We ran r²SCAN+rVV10 on Pt<sub>2</sub>Sr<sub>2</sub>Si (C2/c) and found that its shear modulus is 36 GPa and its Young's modulus (Y) is 94 GPa.

When GaPt<sub>2</sub>Sr<sub>2</sub> (C2/c) is calculated with r²SCAN, the ΔE<sub>f</sub> is -0.95 eV atom⁻¹.